Calculated properties

1. orthorhombic In5Cu2Sr (Immm, no. 71): r²SCAN reflectivity (450 nm) 67 %, reflectivity (550 nm) 73 %, reflectivity (633 nm) 73 %, reflectivity (650 nm) 73 %
2. monoclinic GeTa2Te4 (P2_1/c, no. 14): r²SCAN+rVV10 N(EF) 0.029 per eV per atom